Computed values

Q: What does ωB97M-V//r2SCAN+rVV10 give for the reaction SiCl2(g) + H* → SiHCl2* (insertion in a surface bond) at a surface Si atom on Si(110)-H surface (in-plane supercell area 1.25 nm²) (remark: not checked against measurements)?
A: The binding energy before reaction (negative if bound) is -0.38 eV and the energy change on going from the separated reactants to the product is -1.70 eV.

Q: What does HSE06-D3(BJ)//r2SCAN+rVV10 give for the etch step (*O)3Si(OH) + HF(g) → (*O)3SiF + H2O(g) (HF replacing OH, with a neighbouring group of the surface as the proton's relay) on amorphous SiO2 with 4.1 OH per nm² (at a site where one Si atom starts bonded to O at 1.59, O at 1.61, O at 1.64, O at 1.65 Å, 1.45 nm² cell) (remark: not checked against measurements; one patch of a glass that a learned potential made; one site of one small amorphous model; the surface is metastable, as it has a lower form)?
A: The initial-state adsorption energy E_ads (negative values indicate binding) is -0.74 eV, the reaction energy from the separated reactants to the separated products is -0.29 eV, the reaction energy from the separated reactants to the adsorbed products, before desorption is -0.33 eV and the desorption energy (E_des) of the gas-phase product is 0.04 eV.